Simulation summary

Within hybrid DFT (HSE06), the V4Cr(10-11) surface in R-3m (10.3 Å film) (remark: doubtful: it includes the strain energy of another functional's geometry) is found to have a surface energy per unit area of 2.99 J m⁻². Within DFT (r2SCAN), B substituting for C (next to 3 Hf and 3 Zr) in Hf4Zr3C2N5 in Cm (1 in 6) is found to have a DOS near EF (about ±0.4 eV) of 0.251 states/eV per atom. Within SCAN+rVV10, hafnium nitride in P63/mmc is found to have a DOS near EF (about ±0.4 eV) of 0.234 states/eV per atom. the NbPdSi(110) surface in Pnma (9.7 Å film) was studied in HISS, where its DOS near EF (about ±0.2 eV) equals 0.439 states/eV per atom. CuAlSeTe in Cc was studied in DFT-PBEsol, where its Debye temperature from elastic wave velocities equals 265.9 K. the PbSn2Se2Te(11-20) surface in P3m1 (6.5 Å film) was studied in DFT (r2SCAN), where its calculated band gap equals 0.65 eV. A Ti-on-Y substitution (site 1 of 2) in Y6GaTe5 in C2/m (1 in 18) was studied in DFT-PBEsol, where its ΔE_sub equals 2.09 eV. the Rb2TaF2Br4(110) surface in C2/m (17.8 Å film) was studied in HSE03+SOC (remark: doubtful: it includes the strain energy of another functional's geometry), where its surface energy per unit area equals 0.04 J m⁻². Within OFR2, the Ba2NiO4(001) surface in I4/mmm (19.3 Å film) is found to have an electron work function of 2.88 eV. NbMnFeAl in F-43m was studied in DFT-PBEsol (remark: without LO-TO splitting), where its maximum zone-center phonon frequency (no LO-TO splitting) equals 348 cm⁻¹. Within DFT (r2SCAN), the (001) surface of ZrCoSi in Pnma (17.6 Å film) is found to have a mean nearest-neighbour (NN) spacing of 2.433 Å, a slab thickness between the outermost nuclei of 16.45 Å and a closest atom–atom distance of 2.241 Å. ordered Hg0.4Zn0.5Cd0.1S0.6Te0.4 in Cm was studied in SevenNet-0 (machine-learned potential), where its maximum zone-centre phonon frequency ω_max of the modelled cell equals 271.2 cm⁻¹ and its mixing enthalpy with respect to R3m Hg2Cd3S3Te2 and R3m Hg2Zn3S3Te2 equals 0.329 meV/atom.